minium (Pb3O4), (1 1 0) facet by the study of adsorption in HSE06+D4 (starting from r²SCAN's structures) -> OH adsorption energy (HSE06+D4) 1.78 eV
Cs2HgSnSe4 in No. 132 by r²SCAN+rVV10 -> bulk elastic modulus 30 GPa
Sc6Pd16Ge7(1 1 0) surface in No. 225 by r²SCAN -> E_surf 1.34 J m⁻²
Ge17Se2 in No. 164 by r²SCAN+rVV10 -> mean specific surface energy of the Wulff polyhedron 0.47 J m⁻², area fraction of the dominant facet family in the Wulff shape 71 %, flatness of the Wulff construction 4.45, Wulff shape elongation 1, energy of formation for a particle 5 nanometres in size 0.102 eV atom⁻¹
L12 Pt3Pb(2 1 1) surface in No. 221 by r²SCAN -> workfunction 4.54 eV
Sr4MgSiTe2Se in No. 194 by r²SCAN -> bulk elastic modulus 39 GPa
LaMoN3 in Pna21 by r²SCAN -> E_f -1.09 eV atom⁻¹
Rb4SiO4 in I-4, (112) surface by r²SCAN -> E_surf 0.29 J m⁻²
Fe2Ga(2 1 0) surface in No. 62 by r²SCAN -> workfunction 4.64 eV
Pd6Si in No. 63 by r²SCAN -> net spin moment 0.00 μ_B/atom
Ag2HgGeSe3S in Cm by HSE -> calculated smallest valence-to-conduction band separation at the same k-point 0.83 eV
CoScTe in No. 216 by r²SCAN -> bulk elastic modulus 121 GPa